DFT results

Formula & Case & Theory & On-site force constant of Ni (softest direction) [eV/Å²] & On-site force constant of Ni (intermediate direction) [eV/Å²] & On-site force constant of Ni (stiffest direction) [eV/Å²] \\
\hline
corundum (Al$_{2}$O$_{3}$) & $\mathrm{Ni_{i}}$, charge state q = 0 & PBEsol & 6.7 & 14.7 & 29.7 \\